Simulation summary

With r2SCAN on HSE06 geometries, we obtain for the tellurium-gallium pair (TeAs–GaAs) in cubic gallium arsenide (charge 0, spin 1/2, about Cs symmetry, nucleus: As with 4 Ga at 2.46 to 2.47 Å, 3.99 Å from the atom with the most spin) (remark: the isotropic part lacks core polarization; in a test radical the isotropic part was over 25% off the all-electron value) a ⁷⁵As isotropic hyperfine coupling constant a_iso of 61.3 MHz and a ⁷⁵As anisotropic hyperfine constant b (A∥ = a + 2b) of 23.5 MHz.